DFT results

purple plague (gold dialuminide), (111) slab, 10.4 Å film by r2SCAN => electron work function 4.21 eV
θ-Al2Cu (space group I4/mcm), (101) surface, 3.8 Å film by vdW-DF-cx => electron work function 4.32 eV
ZrCuSiAs (space group P4/nmm), (100) slab, 9.1 Å film by optB88-vdW => electron work function 4.51 eV
CoNi intermetallic (space group R$\bar{3}$m), (10$\bar{1}$0) slab, 4.2 Å film by AM05 => electron work function 4.34 eV
Au$_{3}$CuSn$_{4}$ intermetallic (space group C2/m), (100) slab, 10.8 Å film by PBEsol => electron work function 4.61 eV
Ta2W2Mo (space group Fmm2), (010) surface, 6.8 Å film by PBE => electron work function 4.85 eV
rhodium monogermanide (space group Pnma), (001) slab, 9.7 Å film by PBE => electron work function 4.48 eV
FeB-type hafnium monosilicide, (100) slab, 10.2 Å film by PBE => electron work function 2.74 eV
hcp Y (space group P63/mmc), (10-11) surface, 8.2 Å film by LDA => electron work function 3.42 eV; vs experiment: Y (hcp, P63/mmc): work function = 3.1 eV (polycrystal)
Bi2Te3, Zn substituting for Bi in a sheet, 25% Zn by r2SCAN (remark: doubtful) => electron work function 5.70 eV
B20 manganese silicide, (001) slab, 8.9 Å film by LDA => electron work function 4.57 eV
Ta$_{2}$MoCo$_{9}$ intermetallic (space group R$\bar{3}$m), (0001) slab, 18.4 Å film by PBEsol => electron work function 5.00 eV
chromium monoboride (space group Cmcm), (001) slab, 11.6 Å film by PBEsol => electron work function 4.82 eV; vs experiment: CrB (Cmcm): work function = 3.02 eV (extrapolated to 0 K from linear high-temperature dependence)
C54 titanium digermanide, (010) slab, 13.0 Å film by PBE+rVV10L => electron work function 4.58 eV
ordered NbAs$_{0.5}$P$_{0.5}$ (space group Pc), (010) slab, 4.8 Å film by PBE => electron work function 4.60 eV
MgSb$_{2}$ (magnesium antimonide) (space group P2$_{1}$/m), (010) slab, 4.0 Å film by optB88-vdW => electron work function 4.17 eV